First-principles data

PBEsol on rescaled r²SCAN geometries predicts that the substitutional Al-Al pair on Mo sites in cubic Mo (Im-3m) (108-site supercell, 5.23 Å apart, on lattice sites 5.23 Å apart, sharing 2 host neighbours) (remark: the same calculation in r2SCAN missed its lab check on indium's pairs in Cu and Ag; may not be converged with the k-mesh) has a binding energy (positive if they attract) of 0.031 eV.

binary-encounter-Bethe (BEB) theory on Hartree-Fock orbitals with an ωB97M-V threshold gives gaseous CH3CO (name: acetyl radical) a peak total electron-impact ionization cross section of 5.68 Å².